Simulation summary

At the DFT-LDA level, LiSnP (P3m1) (remark: doubtful: the gap is so narrow that the bands may be inverted) shows a hole eff. mass (directional harmonic avg.) of 0.419 m₀.
At the HISS level, PbHfO3 (C2/m) shows a largest normal-mode wavenumber at the simulation cell's Brillouin-zone center of 654.1 cm-1.
According to r²SCAN+SOC, MgCd3S2Se2 (R3m) has a calculated minimum vertical band gap of 0.850 eV.
At the mTASK level, Cs2Te5 (C2/m) shows a calculated minimum vertical band gap of 1.438 eV.